DFT results

ScTe4 (P4/mcc, tetragonal) by r2SCAN+rVV10 -> B_0 30 GPa
Na2Ni3O5 (C2/m) by r2SCAN+U -> B_0 132 GPa